DFT results

monoclinic NbW$_2$Se$_6$ (Cm)
functional: optB88-vdW
density of states within about 0.4 eV of the Fermi level: 0.402 states/eV per atom

orthorhombic ordered In$_{0.125}$Ga$_{0.25}$Al$_{0.625}$N (Pmm2), neutral nitrogen monovacancy (site 2 of 6), 32-atom cell
functional: HSE06 hybrid DFT
remark: doubtful
calculated widest gap near the Fermi level: 2.309 eV
net spin moment of the cell: 0.000 μB
largest spin moment on one atom: 0.024 μB

tetragonal Ti$_5$CuNi$_2$ (I4/mmm)
functional: MACE-MPA-0 (machine-learned potential)
volume: 14.4 Å³ per atom

rhombohedral ordered CdSe$_{0.75}$Te$_{0.25}$ (R3m), selenium-site bromine (site 3 of 3), 1 in 12
functional: r2SCAN meta-GGA
substitution energy: 0.66 eV

orthorhombic Au$_3$SnSb$_2$ (Fmmm)
functional: DFT (PBEsol)
bulk modulus: 92 GPa

hexagonal Zr$_3$IrNi$_2$Zn$_3$ (P$\bar{6}$2m), nickel-site cobalt, 1 in 6
functional: optB88-vdW
density of states within about 0.4 eV of the Fermi level: 0.741 states/eV per atom

orthorhombic Zn$_2$ZrGe$_2$ (Cmcm)
functional: DFT (PBEsol)
formation energy: -0.40 eV per atom

(010)-oriented monoclinic Mg$_2$CdSe$_3$ surface (Cc), 19.0 Å film
functional: DFT (PBEsol)
electron affinity: 4.17 eV

tetragonal NbAuAl (I4mm)
functional: WC
density of states within about 0.2 eV of the Fermi level: 0.585 states/eV per atom
mean Fermi velocity: 3.681 10⁵ m/s

tetragonal Ag$_2$Cu$_3$ (P4/mmm)
functional: HSE06 hybrid DFT
density of states within about 0.2 eV of the Fermi level: 0.237 states/eV per atom

trigonal MoRuIrO$_6$ (P3m1)
functional: DFT (PBEsol)
elastic constant C13: 211.3 GPa
elastic constant C33: 492.8 GPa
elastic constant C44: 147.7 GPa
largest spin moment on one atom: 1.243 μB
Poisson's ratio (Hill average): 0.356
longitudinal speed of sound in a polycrystal: 6.809 km/s

monoclinic Ca$_5$Ag (C2/m), neutral silver self-interstitial, 36-atom cell
functional: HSE06 hybrid DFT
density of states within about 0.4 eV of the Fermi level: 0.800 states/eV per atom